Simulation summary

compound, case, functional, remark, thermodynamically stable charge state for all Fermi levels in the gap of amorphous InGaZnO4 [e]
a regular Ga atom (as a self-trapping site) near the interface of amorphous SiO2 on amorphous InGaZnO4, "5.4 Å into the amorphous InGaZnO4 from interface 1, at a site bonded to 4 O", HISS, one site in one model; shallow levels aren't counted, 0.00
H-decorated O vacancy near the interface of amorphous HfO2 on amorphous InGaZnO4, "d_int = 0.8 Å (in a-InGaZnO4, from interface #1)", HISS, one site in one model; shallow levels aren't counted; the passivant doesn't stay bonded at the defect; includes a wider rearrangement of the stack, 3